We ran hybrid DFT (HSE06) on a La-for-Hf substitution in ZrHfO4 in Pc, No. 7 (polar orthorhombic phase, Hf and Zr in alternate (001) planes, charge +1, spin 1, about C1 symmetry, nucleus: Zr with 7 O at 2.03 to 2.28 Å, 7.62 Å from the atom with the most spin) (remark: a lower, rearranged state exists; the defect's images may have set the spin's place) and found that its f-projected spin magnetization within the atom's PAW sphere is 0.001 electrons.